Computed values

r²SCAN predicts that the (001) KIr2As2 surface (I4/mmm) has a γ_surf of 0.3 J/m².

r²SCAN gives WN2 (Fd-3m) a calculated density of 4.57 g/cm^3 and an E_coh of 6.14 eV/atom. Experiment gives WN2 (phase not stated) a density of 7.7 g/cm³ (298 K).

r²SCAN gives a (101)-oriented surface of MnSi (manganese monosilicide) (Pnma) a γ_surf of 1.6 J/m².

r²SCAN predicts that Sn2(AsO4)(PO4)(OH)2·2H2O (P-1) has a cell volume per atom of 11 Å3/atom.